Neutral Se_{i} in TiSn2PtSe8 [P1, no. 1] (24-atom cell, from the pure elements) was studied in GAM (remark: doubtful: it includes the strain energy of another functional's geometry), where its defect formation energy equals 1.61 eV.
Within HSE06 hybrid DFT, a neutral La vacancy (site 1 of 2) in MgLa2Y [I-4m2] (36-atom cell, from the pure elements) (remark: doubtful: it includes the strain energy of another functional's geometry) is found to have a defect formation energy of 1.32 eV.
A neutral H interstitial in CuGa2Te4 [I-42m] (35-atom cell, from the pure elements) was studied in N12 (remark: doubtful: it includes the strain energy of another functional's geometry), where its defect formation energy equals 0.41 eV.
Neutral V_{Ta} (8-fold site) in Ta3WRu2 [P4/mmm, no. 123] (24-atom cell, from the pure elements) was studied in HSE06 hybrid DFT (remark: doubtful: it includes the strain energy of another functional's geometry), where its defect formation energy equals 1.71 eV.
A neutral Na-on-Pd antisite in a sheet of Na2PdCl6 (36-atom cell, from the pure elements) was studied in DFT (PBEsol), where its defect formation energy equals 2.78 eV.
Within HSE06 hybrid DFT, neutral Vac_{N} (next to 3 Nb and 3 V) in Nb3V2N5 [P-6m2, no. 187] (40-atom cell, from the pure elements) (remark: doubtful: it includes the strain energy of another functional's geometry) is found to have a defect formation energy of 4.31 eV.
Within DFT (PBEsol), neutral V_{O} (site 1 of 3) in lithium manganese borate (LiMnBO3) [P-6, no. 174] (36-atom cell, from the pure elements) (remark: not the ground state) is found to have a defect formation energy of 5.70 eV.
Within DFT (PBEsol), neutral V_{Y} (site 1 of 2) in NaY2AgSe4 [P2/m, no. 10] (32-atom cell, from the pure elements) is found to have a defect formation energy of 6.39 eV.
Within r²SCAN+D4, neutral V_{H} in Na2HOBr [P2_1/m, no. 11] (30-atom cell, from the pure elements) is found to have a defect formation energy of 2.86 eV.
A neutral Cr vacancy in HfCrAl4 [Pmma] (24-atom cell, from the pure elements) was studied in HSE06 hybrid DFT (remark: doubtful: it includes the strain energy of another functional's geometry), where its defect formation energy equals -0.88 eV.
Within r2SCAN meta-GGA, a neutral Ag vacancy (6-fold site) in CsAg3Br6 [P1] (30-atom cell, from the pure elements) is found to have a defect formation energy of 1.56 eV.
Neutral Sb_{In} (site 3 of 3) in In3Al2AsSb4 [Imm2, no. 44] (30-atom cell, from the pure elements) was studied in DFT (PBEsol), where its defect formation energy equals 1.46 eV.